Relaxed structures from a DFT study of an extra C atom in amorphous WN

They can include metastable forms, forms that only their symmetry keeps from distorting, and reference structures, such as a clean host or a free molecule. Many lattices were held, and may come from another functional. Learned potentials proposed many of the starting structures, and made any amorphous part.

A cell of the glass with one added C atom (1 C, 56 N and 56 W atoms), relaxed in r2SCAN:
113
Lattice="10.7631 -0.1921 -0.2054 -0.1986 11.3074 0.1342 -0.212 0.1463 10.7137" pbc="T T T"
W 7.93 -0.101 -0.1
N 4.647 7.977 0.081
W 0.326 10.525 0.199
W 2.901 0.004 0.384
W 8.811 8.15 0.355
N 9.79 0.276 0.601
N 6.875 9.343 0.591
N 2.522 6.174 0.726
W 6.409 7.147 0.71
N 7.686 1.75 0.871
W 3.028 2.69 0.95
W 5.151 4.394 0.899
N 8.805 4.195 1.159
W 0.459 1.813 1.322
W 0.759 6.976 1.263
N -0.175 8.956 1.538
W 5.956 0.857 1.571
N 1.539 3.795 1.659
W 3.573 7.685 1.727
N 3.421 9.744 1.768
N 3.935 1.065 1.86
N 6.665 5.419 1.916
W 10.514 4.452 2.038
W 7.274 3.401 2.081
N 1.163 11.222 2.102
C 7.833 7.779 2.29
W 8.621 0.812 2.52
W 7.056 9.849 2.518
W 2.873 5.079 2.626
N 10.153 6.344 2.601
N 10.26 2.429 2.774
W 1.596 9.222 2.774
W 5.293 6.253 3.193
W 4.482 2.531 3.282
W 9.681 8.323 3.284
W 2.439 0.796 3.416
N 8.9 10.233 3.372
W 8.067 5.957 3.465
W 4.419 10.028 3.53
N 4.522 8.008 3.57
N 7.658 2.213 3.725
W 1.467 3.124 3.742
N 4.576 4.479 3.699
N 0.836 7.961 4.303
W 6.39 0.673 4.43
W 9.342 3.343 4.395
N 4.331 0.755 4.478
W 0.407 5.861 4.482
N 6.253 9.928 4.469
W 2.834 7.381 4.647
N 2.78 9.473 4.551
W 6.475 3.801 4.7
N 6.599 5.915 4.811
N 1.254 0.067 4.88
N 8.797 7.3 4.923
W 9.77 11.026 5.033
W 7.992 9.144 5.106
W 3.227 4.621 5.217
N 10.118 1.684 5.468
W 1.077 9.443 5.667
N 1.735 3.446 5.844
N 10.207 4.641 5.761
N 7.925 3.392 5.98
N 2.002 6.063 6.008
N 7.746 0.364 6.142
W 4.509 2.153 6.115
N 5.012 4.186 6.134
W 1.418 1.566 6.189
N 4.406 7.512 6.229
W 5.671 5.988 6.646
W 9.574 6.413 6.647
N -0.03 8.296 6.998
N 7.745 8.922 7.01
N 3.014 1.009 7.109
W 6.931 1.957 7.07
W 1.006 4.874 7.21
N 2.321 9.632 7.159
W 9.496 0.96 7.252
N 7.652 6.051 7.451
W 3.819 8.584 7.614
W 8.776 3.88 7.671
W 9.742 9.588 7.849
N 5 10.204 7.755
N 10.266 2.733 7.924
N 5.245 2.511 8.146
W 7.031 10.53 8.058
N 4.502 5.45 8.354
W 4.51 0.63 8.452
N 10.406 5.187 8.494
W 1.535 10.876 8.542
N 1.993 3.817 8.597
N 2.394 7.427 8.608
N 7.952 0.978 8.708
W 7.369 7.826 8.652
W 0.378 7.342 8.787
N -0.148 0.247 8.96
W 6.385 5.413 9.113
W 0.946 2.166 9.313
W 3.979 3.764 9.357
N 7.797 3.885 9.422
N 0.496 9.297 9.437
N 8.346 9.55 9.41
N 3.213 10.447 9.634
W 3.668 6.6 9.716
N 3.058 1.837 9.843
W 5.179 9.763 9.855
W 6.351 2.61 9.98
W 1.301 4.858 10.224
N 5.641 0.544 10.252
W 9.313 5.065 10.275
N 7.757 6.531 10.335
N 10.045 7.066 10.306
N -0.235 3.327 10.581

A cell of the glass after its guest was taken out (56 N and 56 W atoms), relaxed in r2SCAN:
112
Lattice="10.7631 -0.1921 -0.2054 -0.1986 11.3074 0.1342 -0.212 0.1463 10.7137" pbc="T T T"
N 4.571 7.945 0.042
W 7.742 11.113 0.061
W 0.342 10.521 0.214
W 2.931 -0.004 0.392
W 8.765 8.083 0.453
N 9.775 0.227 0.648
W 6.338 7.05 0.627
N 6.853 9.219 0.676
N 2.499 6.162 0.763
N 7.679 1.685 0.902
W 5.151 4.369 0.929
W 3.009 2.673 0.978
N 8.823 4.165 1.103
W 0.38 1.826 1.328
W 0.683 6.976 1.26
N 10.573 8.771 1.372
W 5.972 0.781 1.609
N 1.516 3.835 1.653
W 3.514 7.696 1.699
N 3.456 9.767 1.763
N 3.95 1.052 1.895
N 6.683 5.434 1.902
W 7.311 3.398 2.063
W 10.484 4.453 2.093
N 1.178 11.255 2.082
N 9.976 6.392 2.501
W 8.582 0.754 2.571
W 2.895 5.076 2.606
W 7.007 9.788 2.56
W 1.605 9.245 2.694
N 10.258 2.387 2.793
W 5.274 6.32 3.161
W 4.513 2.527 3.305
W 7.888 6.515 3.338
W 9.749 8.357 3.345
W 2.441 0.813 3.422
N 8.852 10.166 3.449
N 4.475 8.052 3.535
W 4.419 10.086 3.552
W 1.477 3.142 3.734
N 4.601 4.491 3.674
N 7.675 2.221 3.751
N 0.861 7.952 4.233
W 0.374 5.918 4.448
W 6.412 0.658 4.479
N 4.339 0.772 4.519
W 9.372 3.259 4.454
N 2.744 9.503 4.499
N 6.193 9.912 4.529
W 2.819 7.398 4.631
W 6.512 3.854 4.672
N 6.555 6.036 4.782
N 1.213 0.079 4.86
N 8.963 7.2 4.961
W 7.94 8.996 5.053
W 9.741 10.976 5.098
W 3.247 4.627 5.206
N 10.117 1.665 5.476
W 1.04 9.443 5.607
N 10.161 4.684 5.707
N 1.728 3.453 5.816
N 7.881 3.444 6.05
N 2 6.06 5.974
W 4.565 2.186 6.129
N 5.035 4.216 6.127
N 7.791 0.343 6.154
W 1.43 1.563 6.175
N 4.362 7.549 6.205
W 5.653 6.033 6.615
W 9.589 6.415 6.714
W 6.949 1.926 7.045
N 0.031 8.294 7.018
N 7.804 8.924 7.018
N 3.035 1.051 7.122
N 2.336 9.73 7.08
W 1 4.863 7.175
W 9.518 0.941 7.28
N 7.622 6.059 7.45
W 3.786 8.695 7.534
W 8.874 3.929 7.698
N 5.061 10.219 7.793
N 10.329 2.726 7.898
W 9.779 9.556 7.88
W 7.073 10.5 8.082
N 5.293 2.549 8.151
N 4.472 5.447 8.358
W 4.534 0.654 8.471
N 2.483 7.504 8.549
W 1.546 10.905 8.55
N 2.016 3.823 8.595
W 7.36 7.802 8.634
N 7.982 0.935 8.739
N -0.244 5.359 8.771
W 0.448 7.349 8.794
N -0.135 0.233 8.985
W 6.352 5.405 9.088
W 1.004 2.152 9.298
N 7.718 3.841 9.345
W 3.989 3.749 9.394
N 0.549 9.298 9.455
N 8.371 9.469 9.452
N 3.227 10.441 9.613
W 3.574 6.559 9.718
N 3.101 1.838 9.87
W 5.173 9.714 9.854
W 6.34 2.557 10.001
W 9.239 5.086 10.188
N 5.662 0.501 10.272
W 1.328 4.826 10.254
N 7.76 6.512 10.288
N 10.042 7.097 10.255
N -0.227 3.233 10.56

A cell of the glass with one added C atom (1 C, 56 N and 56 W atoms), relaxed in r2SCAN:
113
Lattice="10.7631 -0.1921 -0.2054 -0.1986 11.3074 0.1342 -0.212 0.1463 10.7137" pbc="T T T"
N 4.604 7.95 0.028
W 7.751 11.107 0.059
W 0.362 10.461 0.208
W 2.937 -0.036 0.38
W 8.769 8.052 0.423
N 9.808 0.177 0.625
W 6.369 7.063 0.615
N 2.52 6.162 0.701
N 6.872 9.221 0.672
N 7.737 1.694 0.882
W 5.183 4.324 0.896
W 3.095 2.649 0.98
N 8.857 4.17 1.143
W 0.726 6.964 1.241
W 0.421 1.759 1.31
W 6.004 0.813 1.616
N 1.652 3.826 1.613
N -0.18 8.926 1.576
W 3.543 7.686 1.669
N 3.48 9.749 1.741
N 6.655 5.428 1.84
N 3.981 1.002 1.918
W 10.627 4.398 1.985
W 7.338 3.364 2.112
N 1.223 11.212 2.067
W 8.657 0.726 2.534
N 10.064 6.308 2.542
W 2.933 5.098 2.577
W 7.031 9.781 2.56
C 10.304 2.334 2.744
W 1.626 9.206 2.666
W 5.283 6.333 3.131
W 4.559 2.521 3.324
W 7.891 6.539 3.294
W 9.773 8.326 3.333
W 2.468 0.788 3.435
N 8.892 10.144 3.431
N 4.491 8.07 3.526
W 4.431 10.097 3.517
N 7.7 2.114 3.749
W 1.548 3.098 3.716
N 4.632 4.492 3.656
N 8.185 4.542 3.696
N 0.886 7.928 4.233
W 9.463 3.143 4.376
W 0.521 5.856 4.385
W 6.431 0.644 4.499
N 4.375 0.766 4.535
N 2.738 9.527 4.469
N 6.202 9.909 4.508
W 2.848 7.411 4.633
W 6.509 3.907 4.698
N 1.16 0.056 4.821
N 6.484 6.142 4.794
N 8.954 7.194 4.937
W 7.95 8.986 5.032
W 9.719 10.976 5.111
W 3.269 4.62 5.179
N 10.156 1.624 5.597
N 10.237 4.662 5.613
W 1.047 9.433 5.605
N 1.781 3.425 5.811
N 2.053 6.059 5.992
W 1.471 1.537 6.15
W 4.524 2.2 6.131
N 7.841 3.399 6.079
N 5.04 4.227 6.138
N 7.813 0.334 6.163
N 4.366 7.568 6.214
W 5.674 6.069 6.638
W 9.591 6.371 6.65
N 0.011 8.259 6.995
N 7.781 8.911 7.002
N 3.048 1.018 7.122
W 6.944 1.903 7.067
W 1.026 4.857 7.145
N 2.31 9.671 7.092
W 9.517 0.914 7.343
N 7.664 6.022 7.436
W 3.783 8.66 7.572
W 8.85 3.888 7.682
N 5.042 10.193 7.785
N 10.304 2.705 7.934
W 9.756 9.526 7.86
N 5.294 2.539 8.135
W 7.054 10.478 8.081
N 4.521 5.424 8.354
W 4.539 0.64 8.498
N 10.469 5.149 8.5
W 1.533 10.875 8.536
N 2.028 3.806 8.576
N 2.45 7.438 8.592
W 7.358 7.78 8.615
N 7.95 0.928 8.747
W 0.417 7.315 8.774
N -0.137 0.192 9
W 6.394 5.361 9.089
W 1.015 2.133 9.264
W 4.008 3.719 9.355
N 7.779 3.821 9.367
N 0.533 9.258 9.428
N 8.364 9.446 9.434
N 3.222 10.407 9.604
W 3.65 6.551 9.706
N 3.11 1.812 9.85
W 5.189 9.725 9.858
W 6.391 2.523 9.998
W 1.317 4.813 10.218
W 9.287 5.035 10.242
N 5.652 0.482 10.308
N 7.774 6.481 10.268
N 10.044 7.063 10.263
N -0.178 3.239 10.571

A cell of the glass after its guest was taken out (56 N and 56 W atoms), relaxed in r2SCAN:
112
Lattice="10.7631 -0.1921 -0.2054 -0.1986 11.3074 0.1342 -0.212 0.1463 10.7137" pbc="T T T"
W 7.732 11.11 0.033
N 4.604 7.962 0.058
W 0.336 10.489 0.227
W 2.92 -0.021 0.408
W 8.769 8.051 0.421
W 6.372 7.061 0.626
N 9.788 0.252 0.655
N 2.512 6.167 0.698
N 6.876 9.216 0.657
N 7.646 1.671 0.896
W 5.195 4.325 0.868
W 3.087 2.679 0.956
N 8.859 4.168 1.141
W 0.447 1.783 1.34
W 0.715 6.957 1.256
W 5.957 0.731 1.591
N -0.165 8.931 1.573
N 1.632 3.772 1.671
W 3.538 7.689 1.691
N 6.659 5.402 1.84
N 3.478 9.762 1.784
N 3.958 1.046 1.902
W 10.64 4.398 1.939
W 7.391 3.347 2.123
N 1.198 11.217 2.082
W 8.632 0.64 2.485
W 2.94 5.092 2.568
N 10.056 6.297 2.564
W 7.027 9.748 2.556
W 1.637 9.225 2.719
W 5.292 6.314 3.131
W 4.578 2.515 3.3
W 7.915 6.516 3.297
W 9.792 8.311 3.325
W 2.426 0.822 3.411
N 8.92 10.106 3.353
N 4.51 8.05 3.534
N 4.645 4.475 3.643
W 4.44 10.078 3.572
N 7.8 2.06 3.711
W 1.579 3.121 3.735
N 8.225 4.521 3.693
W 9.523 3.083 4.277
N 0.896 7.917 4.254
W 0.548 5.839 4.362
W 6.44 0.635 4.484
N 4.381 0.766 4.527
N 2.769 9.488 4.529
N 6.231 9.896 4.523
W 2.862 7.391 4.645
W 6.55 3.91 4.696
N 6.506 6.11 4.782
N 1.255 0.052 4.877
N 8.953 7.212 4.94
W 8.002 9.039 5.034
W 9.755 11.04 4.982
W 3.287 4.616 5.173
N 10.135 1.648 5.572
N 10.257 4.641 5.558
W 1.068 9.426 5.63
N 1.801 3.434 5.828
N 7.909 3.407 6.013
N 2.062 6.052 6.006
W 4.529 2.195 6.114
N 5.065 4.218 6.121
N 7.765 0.352 6.173
W 1.445 1.557 6.17
N 4.38 7.561 6.234
W 5.68 6.059 6.632
W 9.593 6.349 6.633
N -0.008 8.26 6.995
N 7.797 8.915 6.997
N 3.028 1.022 7.112
W 6.937 1.939 7.089
W 1.013 4.863 7.134
N 2.31 9.654 7.138
W 9.502 0.901 7.302
N 7.669 6.019 7.435
W 3.791 8.632 7.611
W 8.785 3.859 7.686
N 5.026 10.204 7.788
N 10.258 2.696 7.947
W 9.759 9.547 7.866
N 5.258 2.531 8.149
W 7.048 10.477 8.064
N 4.51 5.431 8.334
W 4.513 0.646 8.468
N 10.44 5.158 8.487
N 1.971 3.799 8.585
N 2.427 7.426 8.627
W 7.372 7.781 8.614
W 1.537 10.875 8.557
N 7.965 0.911 8.717
W 0.399 7.327 8.778
N -0.139 0.215 9.007
W 6.386 5.369 9.079
W 0.947 2.148 9.324
W 3.96 3.739 9.33
N 7.787 3.833 9.415
N 0.518 9.274 9.446
N 8.365 9.464 9.435
N 3.221 10.429 9.637
W 3.672 6.557 9.717
N 3.061 1.815 9.843
W 5.179 9.725 9.864
W 6.357 2.564 10.011
W 1.286 4.852 10.209
W 9.283 5.055 10.236
N 5.661 0.495 10.259
N 7.764 6.485 10.274
N 10.041 7.078 10.263
N -0.2 3.31 10.613

A cell of the glass with one added C atom (1 C, 56 N and 56 W atoms), relaxed in r2SCAN:
113
Lattice="10.777 0.154 -0.0332 0.161 11.4438 -0.1716 -0.0337 -0.1687 10.7485" pbc="T T T"
N 3.746 0.202 0.046
W 5.648 0.58 0.127
W 6.13 4.57 0.182
N 3.052 2.994 0.395
W 2.262 11.075 0.424
N 0.676 1.083 0.455
W 0.564 6.039 0.548
N 7.953 0.937 0.605
N 5.765 2.556 0.606
N 9.792 7.664 0.555
W 4.951 7.24 0.817
N 9.323 3.017 1.043
W 7.869 10.412 1.008
N 2.306 9.172 1.337
W 7.991 7.177 1.39
N 9.948 10.325 1.444
W 9.73 0.909 1.548
N 0.946 4.279 1.499
N 5.88 10.936 1.696
W 1.582 2.382 1.832
N 6.151 5.956 1.781
W 7.358 2.456 1.935
W 4.346 3.442 1.869
W 0.384 8.471 1.899
N 9.142 5.577 2.089
N 3.616 5.419 2.178
N 2.178 0.307 2.389
W 2.873 7.423 2.359
N 7.724 8.826 2.353
W 5.675 9.077 2.417
N 0.867 6.646 2.557
W 10.223 3.874 2.763
N 0.027 1.734 3.106
N 5.524 2.276 3.151
W 7.463 5.217 3.155
C 2.743 2.88 3.301
W 1.919 4.86 3.301
W 2.296 10.113 3.262
W 6.622 0.425 3.535
W 9.371 10.505 3.522
N 8.234 3.354 3.566
W 4.942 6.069 3.639
N 0.512 9.5 3.741
N 4.348 10.057 3.673
W 10.183 6.154 3.943
W 8.065 8.112 4.216
W 9.172 1.576 4.317
N 5.93 7.881 4.253
N 7.552 10.127 4.323
W 3.926 8.304 4.608
W 4.034 3.467 4.667
N 5.833 4.547 4.679
N 8.218 6.07 4.704
W 1.537 1.949 4.807
W 6.72 2.676 4.924
N 2.139 11.33 4.93
N 1.14 5.699 4.973
W 10.476 8.597 5.234
W 4.115 0.01 5.343
N 5.877 0.945 5.427
N 3.349 1.854 5.726
W 0.151 4.054 5.847
N 10.516 1.814 5.884
N 4.598 6.518 5.877
W 7.701 11.351 5.884
N 2.48 7.909 5.965
W 10.277 11.178 6.143
W 2.71 5.806 6.176
W 2.334 9.863 6.348
W 6.275 7.755 6.36
W 9.051 6.184 6.5
W 5.327 4.597 6.733
N 9.242 4.2 6.773
N 6.781 9.736 6.83
N 6.777 3.133 6.858
N 6.91 5.908 6.93
W 8.751 2.275 6.983
N 10.43 7.573 7.015
W 2.505 2.886 7.242
W 8.665 8.962 7.283
W 5.027 10.544 7.326
N 1.466 4.55 7.357
N 1.09 10.92 7.448
W 3.912 7.688 7.679
N 7.426 0.976 7.859
N 3.504 9.675 7.974
N 4.322 3.142 8.079
N 4.093 5.631 8.119
W 0.435 9.021 8.078
N 7.301 7.83 8.388
N 1.702 1.681 8.537
W 6.181 2.414 8.549
W 0.732 6.083 8.469
N 1.93 7.663 8.508
N 5.026 0.707 8.769
W 6.026 6.206 8.774
N 9.722 1.971 8.941
W 0.283 0.261 9.274
W 8.964 6.968 9.304
W 8.372 0.195 9.468
W 3.414 1.764 9.482
N 4.798 7.73 9.596
N 7.41 3.508 9.666
W 3.793 4.333 9.727
N 10.138 5.167 9.768
N 6.859 10.431 9.84
N 1.03 9.826 9.923
W 9.223 3.44 10.011
N 2.14 5.571 10.055
W 6.67 8.49 10.148
W 9.873 9.302 10.22
N 7.331 6.169 10.326
W 2.091 7.695 10.49

A cell of the glass after its guest was taken out (56 N and 56 W atoms), relaxed in r2SCAN:
112
Lattice="10.777 0.154 -0.0332 0.161 11.4438 -0.1716 -0.0337 -0.1687 10.7485" pbc="T T T"
N 3.744 0.214 0.055
W 6.182 4.515 0.108
W 5.638 0.604 0.158
N 3.073 2.977 0.368
N 0.71 1.184 0.547
W 2.261 11.154 0.494
N 7.991 0.962 0.573
N 5.786 2.54 0.618
W 0.565 5.975 0.568
N 9.838 7.659 0.557
W 4.988 7.231 0.787
W 7.897 10.442 1.016
N 9.33 3.012 1.126
W 8.01 7.224 1.275
N 2.292 9.211 1.348
N 0.968 4.206 1.505
N 9.966 10.323 1.499
W 9.756 0.921 1.556
N 6.19 5.931 1.744
N 5.874 10.9 1.684
W 7.391 2.462 1.916
W 4.321 3.499 1.86
W 1.827 2.374 1.99
N 3.595 5.456 2.04
W 0.398 8.453 1.971
N 9.211 5.598 2.05
W 2.898 7.45 2.341
N 7.681 8.813 2.329
W 5.654 9.045 2.431
N 2.345 0.371 2.495
N 0.922 6.614 2.569
W 10.291 3.842 2.813
N 0.084 1.708 3.115
W 7.569 5.2 3.075
N 5.48 2.34 3.18
W 2.006 4.808 3.256
W 2.329 10.112 3.295
W 6.602 0.423 3.526
W 4.963 6.003 3.503
W 9.376 10.486 3.543
N 8.248 3.351 3.596
N 4.38 10.022 3.724
N 0.531 9.495 3.784
W 10.239 6.132 3.952
W 8.07 8.112 4.198
W 9.143 1.556 4.295
N 5.951 7.796 4.251
N 7.539 10.136 4.321
W 4.004 3.48 4.529
N 5.797 4.576 4.649
W 3.928 8.214 4.608
N 8.239 6.062 4.661
W 1.451 1.97 4.757
W 6.692 2.682 4.907
N 1.171 5.668 4.965
N 2.129 11.315 4.97
W 4.071 -0.007 5.334
W 10.465 8.603 5.282
N 5.835 0.947 5.413
N 3.325 1.899 5.487
N 10.431 1.852 5.888
W 0.115 4.061 5.867
W 7.675 11.378 5.89
N 4.53 6.582 5.95
N 2.421 7.896 5.97
W 2.654 5.808 6.212
W 10.264 11.197 6.181
W 6.25 7.772 6.346
W 2.296 9.833 6.361
W 9.019 6.198 6.49
W 5.25 4.613 6.653
N 6.713 3.128 6.828
N 9.2 4.21 6.781
N 6.755 9.747 6.833
N 6.865 5.912 6.895
W 8.745 2.284 7.026
N 10.372 7.576 7.085
W 2.443 2.837 7.152
W 8.642 9 7.276
W 4.991 10.543 7.323
N 1.473 4.507 7.396
N 1.074 10.921 7.486
W 3.891 7.685 7.712
N 7.416 1.012 7.883
N 4.227 3.14 8.036
N 3.474 9.673 7.985
N 4.097 5.626 8.147
W 0.405 9.041 8.132
N 7.341 7.807 8.403
N 1.664 1.716 8.495
W 6.079 2.426 8.527
W 0.724 6.067 8.474
N 1.905 7.675 8.537
N 5.011 0.687 8.773
W 6.054 6.173 8.755
N 9.69 1.993 8.986
W 0.323 0.32 9.324
W 8.973 6.962 9.331
W 8.416 0.191 9.437
W 3.39 1.738 9.47
N 7.433 3.413 9.565
N 4.869 7.718 9.587
W 3.791 4.299 9.735
N 10.138 5.155 9.766
N 6.888 10.496 9.854
N 1.033 9.899 9.962
W 9.207 3.452 10.087
N 2.142 5.579 10.082
W 6.654 8.598 10.05
N 7.361 6.017 10.293
W 9.92 9.307 10.297
W 2.039 7.713 10.514

A cell of the glass after its guest was taken out (56 N and 56 W atoms), relaxed in r2SCAN:
112
Lattice="10.777 0.154 -0.0332 0.161 11.4438 -0.1716 -0.0337 -0.1687 10.7485" pbc="T T T"
N 3.67 0.227 0.056
W 5.615 0.545 0.089
W 6.196 4.57 0.269
N 3.12 3.021 0.36
N 0.744 1.106 0.495
N 8.017 1.07 0.465
N 5.756 2.508 0.522
W 0.701 6.053 0.578
N 9.799 7.559 0.559
W 2.274 11.117 0.642
W 4.51 6.907 0.709
N 9.411 3.041 1.033
W 7.858 10.562 0.95
W 9.75 0.911 1.505
N 1.055 4.239 1.497
W 8.099 6.777 1.468
N 2.062 9.226 1.477
N 9.925 10.312 1.455
N 5.842 10.86 1.645
N 7.331 8.645 1.718
W 1.785 2.358 1.879
W 7.362 2.367 1.868
W 4.354 3.456 1.872
N 6.167 6 1.851
W 0.221 8.385 1.982
N 3.698 5.495 2.132
N 9.354 5.444 2.216
W 5.454 9 2.426
W 2.799 7.546 2.487
N 2.471 0.577 2.637
N 0.957 6.594 2.637
W 10.389 3.783 2.791
N 0.075 1.614 3.087
N 5.45 2.264 3.116
W 7.499 5.098 3.192
W 2.062 4.817 3.263
W 2.445 10.278 3.31
W 6.517 0.382 3.457
N 8.259 3.253 3.52
W 9.378 10.454 3.486
W 4.936 6.089 3.626
N 0.596 9.476 3.72
N 4.514 10.171 3.779
W 8.061 8.029 3.928
W 10.255 6.106 4.002
N 5.99 7.853 4.176
N 7.566 10.008 4.169
W 9.141 1.525 4.277
W 1.409 1.954 4.692
W 3.98 3.561 4.704
N 5.837 4.57 4.66
N 8.259 6.07 4.667
W 3.997 8.343 4.677
W 6.678 2.648 4.864
N 1.206 5.614 4.977
N 2.077 11.338 5.013
W 10.503 8.668 5.223
W 4.003 0.027 5.404
N 5.833 0.929 5.365
N 3.267 1.936 5.501
N 10.465 1.843 5.83
W 7.63 11.295 5.76
W 0.151 4.051 5.917
N 4.581 6.587 5.887
N 2.41 7.921 5.929
W 2.705 5.781 6.192
W 10.212 11.155 6.161
W 6.269 7.791 6.402
W 2.293 9.853 6.384
W 8.993 6.288 6.502
N 9.21 4.224 6.741
W 5.314 4.582 6.703
N 6.762 3.112 6.803
N 6.776 9.721 6.77
W 8.718 2.27 6.922
N 6.884 5.944 6.971
N 10.384 7.684 6.986
W 2.561 2.926 7.218
W 8.645 8.966 7.428
W 4.997 10.535 7.354
N 1.526 4.552 7.479
N 1.039 10.956 7.452
W 3.869 7.712 7.681
N 7.402 0.927 7.761
N 3.449 9.681 8.004
N 4.405 3.119 8.093
N 4.128 5.649 8.12
W 0.403 9.085 8.124
W 0.509 6.099 8.226
N 1.697 1.695 8.512
W 6.265 2.405 8.53
N 1.827 7.611 8.505
N 7.248 7.904 8.53
N 5.022 0.69 8.792
W 6.001 6.284 8.813
N 9.683 1.997 8.938
W 0.288 0.302 9.282
W 8.365 0.176 9.393
W 3.402 1.785 9.445
W 8.919 7 9.374
N 7.437 3.6 9.622
N 4.76 7.742 9.631
W 3.867 4.36 9.747
N 10.285 5.179 9.712
N 6.856 10.368 9.85
W 9.262 3.491 10.018
N 1.071 9.925 9.961
W 9.898 9.272 10.281
N 7.274 6.214 10.386
N 2.688 5.867 10.472
W 1.996 7.812 10.479
W 6.604 8.361 10.454

A cell of the glass with one added C atom (1 C, 56 N and 56 W atoms), relaxed in r2SCAN:
113
Lattice="10.777 0.154 -0.0332 0.161 11.4438 -0.1716 -0.0337 -0.1687 10.7485" pbc="T T T"
N 3.792 0.224 0.048
W 5.693 0.568 0.128
W 6.263 4.546 0.182
N 3.124 2.973 0.379
N 8.029 1.065 0.465
N 0.791 1.17 0.556
N 5.824 2.531 0.56
W 0.602 5.943 0.589
N 9.841 7.586 0.604
W 2.326 11.155 0.554
W 4.67 7.091 0.712
W 7.937 10.569 0.992
N 9.423 3.015 1.124
W 8.144 6.711 1.37
W 9.778 0.913 1.507
N 1.036 4.172 1.528
N 2.156 9.233 1.476
N 10.014 10.339 1.574
N 7.423 8.597 1.702
N 5.901 10.834 1.661
W 4.382 3.48 1.837
N 6.187 5.939 1.765
W 7.437 2.411 1.87
N 3.664 5.503 1.937
W 1.876 2.332 2.017
W 0.285 8.4 2.081
N 9.399 5.423 2.2
W 5.508 8.936 2.403
N 2.423 0.321 2.522
W 2.829 7.498 2.46
N 0.957 6.567 2.611
W 10.409 3.768 2.863
N 0.145 1.604 3.132
W 7.52 5.068 3.131
N 5.488 2.32 3.158
W 2.064 4.834 3.24
W 4.93 5.98 3.445
W 2.278 10.088 3.408
W 6.573 0.407 3.477
N 8.304 3.246 3.589
W 9.368 10.404 3.568
N 4.385 10.058 3.743
W 7.96 8.042 3.802
N 0.489 9.373 3.922
W 10.281 6.131 3.995
N 5.928 7.733 4.108
N 7.503 10.029 4.179
W 9.174 1.491 4.262
W 4.062 3.499 4.523
N 5.866 4.615 4.633
N 8.295 6.079 4.578
W 3.966 8.239 4.653
W 1.46 2.015 4.766
W 6.712 2.678 4.894
N 1.242 5.694 4.988
N 2.083 11.348 4.999
W 4.009 0.028 5.342
N 5.824 0.954 5.369
N 3.329 1.953 5.51
W 10.32 8.553 5.467
N 8.332 8.074 5.84
W 7.604 11.333 5.79
N 10.447 1.751 5.853
W 0.221 4.101 5.89
N 4.561 6.684 6.023
N 2.412 7.916 6.013
W 2.699 5.869 6.281
W 10.203 11.163 6.26
W 6.233 7.851 6.381
W 2.272 9.841 6.389
W 9.025 6.151 6.487
N 9.276 4.169 6.726
W 5.293 4.647 6.652
N 6.754 3.147 6.804
N 6.69 9.83 6.83
N 6.868 5.978 6.912
W 8.762 2.235 6.956
W 2.509 2.849 7.212
W 4.957 10.631 7.342
C 10.222 7.498 7.433
N 1.552 4.522 7.466
N 1.046 10.928 7.519
W 8.638 9.178 7.56
N 7.413 0.999 7.806
W 3.918 7.763 7.78
N 3.46 9.74 8.007
N 4.31 3.17 8.072
N 4.169 5.67 8.188
W 0.43 9.051 8.225
N 1.702 1.708 8.518
W 6.182 2.476 8.512
W 0.843 6.072 8.537
N 7.308 7.92 8.467
N 1.963 7.715 8.634
N 5.071 0.737 8.794
W 6.058 6.286 8.766
N 9.725 2.023 8.938
W 9.041 7.085 9.302
W 8.449 0.171 9.358
W 0.355 0.341 9.358
W 3.437 1.751 9.485
N 7.5 3.501 9.581
N 4.902 7.813 9.645
N 10.18 5.185 9.724
W 3.853 4.311 9.763
N 6.945 10.398 9.876
N 1.077 9.923 10.039
W 9.28 3.462 10.08
N 2.23 5.609 10.17
N 7.372 6.183 10.279
W 6.77 8.405 10.406
W 9.96 9.315 10.393
W 2.006 7.776 10.607
